Computed values

Q: What does r²SCAN ΔSCF on r²SCAN+rVV10 geometries give for a surface Si atom (bonded to 3 N, and to O of the adsorbate; 0.3 Å below the adsorbate-free surface's top heavy atom) beside intact adsorbed dicobalt hexacarbonyl tert-butylacetylene on pristine (0001) facet of β-phase Si<sub>3</sub>N<sub>4</sub> (surface coverage 0.67 nm⁻²) (remark: its lab check passed, but had no case like this; the surface is metastable, as it has a lower form; partly dissociated, with a bond stretched by over 18%; at best metastable, as a reacted form is lower; a bond of the surface opens)?
A: The E<sub>B</sub>(Si 2p3/2) (adsorbate-free surface E<sub>vac</sub> = 0, calibrated to one experimental line) is 107.55 eV, the XPS chemical shift of Si 2p3/2 from the substrate component is 0.74 eV, the Si 2p3/2 initial-state shift vs. the substrate line is 0.73 eV and the Si 2p3/2 final-state shift vs. the substrate line is 0.01 eV.

Task: estimate the r²SCAN ΔSCF on r²SCAN+rVV10 geometries result for a surface Si atom (bonded to 3 Ge, and to O of the adsorbate; 0.5 Å below the adsorbate-free surface's top heavy atom) beside intact adsorbed MoO2Cl2 on p(2×2) asymmetric-dimer phase of clean Si<sub>0.5</sub>Ge<sub>0.5</sub>(100) (surface coverage 0.82 nm⁻²) (remark: its lab check passed, but had no case like this; one random arrangement of the alloy; at best metastable, as a reacted form is lower).
Answer: E<sub>B</sub>(Si 2p3/2) (adsorbate-free surface E<sub>vac</sub> = 0, calibrated to one experimental line) 104.95 eV, XPS chemical shift of Si 2p3/2 from the substrate component 0.74 eV, Si 2p3/2 initial-state shift vs. the substrate line 0.66 eV and Si 2p3/2 final-state shift vs. the substrate line 0.08 eV

Q: What does r²SCAN ΔSCF on r²SCAN+rVV10 geometries give for a Si atom (in C2H6ClO3Si; bonded to O, C and Cl, and to O of the surface) of the adsorbed product of the step O-SiMe2Cl* + O3 → O-SiMeCl(OOOMe)* (earlier: SiMe2Cl2 binds at O-H and loses Cl as HCl) on α-cristobalite SiO2(101) with 4.9 single silanols per nm² (coverage 0.61 per nm²) (remark: its lab check passed, but had no case like this; the product may have lower forms)?
A: The E<sub>B</sub>(Si 2p3/2) (adsorbate-free surface E<sub>vac</sub> = 0, calibrated to one experimental line) is 108.20 eV, the XPS chemical shift of Si 2p3/2 from the substrate component is -0.45 eV, the Si 2p3/2 initial-state shift vs. the substrate line is -0.21 eV and the Si 2p3/2 final-state shift vs. the substrate line is -0.24 eV.

Q: What does r²SCAN ΔSCF on r²SCAN+rVV10 geometries give for a surface Si atom (bonded to F and 3 Si, and to O of the adsorbate; 1.4 Å below the adsorbate-free surface's top heavy atom) beside intact adsorbed AlMe2(OiPr) on Si(100)-(2×1) with the dangling bond of every dimer atom saturated by one F (surface coverage 0.85 nm⁻²) (remark: its lab check passed, but had no case like this; at best metastable, as a reacted form is lower)?
A: The E<sub>B</sub>(Si 2p3/2) (adsorbate-free surface E<sub>vac</sub> = 0, calibrated to one experimental line) is 107.17 eV, the XPS chemical shift of Si 2p3/2 from the substrate component is 1.63 eV, the Si 2p3/2 initial-state shift vs. the substrate line is 1.16 eV and the Si 2p3/2 final-state shift vs. the substrate line is 0.47 eV.

Task: estimate the PBEsol ΔSCF on r²SCAN+rVV10 geometries result for a surface Si atom (bonded to 3 Co and 3 Si, and to Cl of the adsorbate; 0.1 Å below the adsorbate-free surface's top heavy atom) beside reacted GaCl3 (split into Cl2Ga (on Co and Si) and Cl (on Co and Si)) on CoSi<sub>2</sub>(111) (bare, Si-Co-Si termination) (surface coverage 0.91 nm⁻²) (remark: its lab check passed, but had no case like this; other products may be lower).
Answer: E<sub>B</sub>(Si 2p3/2) (E<sub>F</sub> = 0, calibrated to one experimental line) 99.65 eV and XPS chemical shift of Si 2p3/2 from the substrate component 0.08 eV